Task: estimate the r2SCAN result for BiCuSF$_{2}$ [Cmcm].
Answer: density 6.43 g/cm³

Task: estimate the r2SCAN result for VMnFe$_{2}$ [F$\bar{4}$3m].
Answer: density 7.34 g/cm³